{"compound": "a-InGaZnO4", "system": "In atom (bonded to 5 O; 2.06 Å from the defect) at an O vacancy (charge +2; the missing O was bonded to 1 In, 1 Ga and 1 Zn; nearest metals In at 2.1 Å, Ga at 2.3 Å, Zn at 2.4 Å, In at 3.0 Å and In at 3.4 Å)", "method": "HSE06 on r²SCAN geometries", "remark": "such values missed their lab check, which had only other elements; a learned potential made the glass", "¹¹⁵In quadrupolar coupling constant C_Q [MHz]": -79}